* Hg2ZnTe3 (Cc, #9), vacancy on the Te sublattice (V(Te)), 4a site at (0.14, 0.08, 0.38): HSE06 hybrid DFT ε(+2/0) − Ev 0.53 eV, Ec − ε(+2/0) 0.13 eV